DFT results

1. Zr3TiO8 (space group I-42m), (101) surface, ending in O over Zr, from the bulk band edges: HSE06 electron affinity χ 2.21 eV
2. ordered BaHf₀.₂₅Ti₀.₇₅O₃ (space group No. 107), (100) slab, outermost layer Ba₄O₄, subsurface HfTi₃O₈, from the bulk band edges: r2SCAN electron affinity χ 0.67 eV
3. Ta₆Ba₃Si₄O₂₆ (space group No. 189), (0001) slab, outermost layer Ba₃O₃, subsurface 6 O, from the bulk band edges: HSE06 electron affinity χ -0.24 eV
4. NH4K5Zn4Sn5S17 (space group I-4m2), (100) surface, ending in S over 2 K, Sn and ZnS5, from the bulk band edges: r2SCAN+rVV10 electron affinity χ 3.19 eV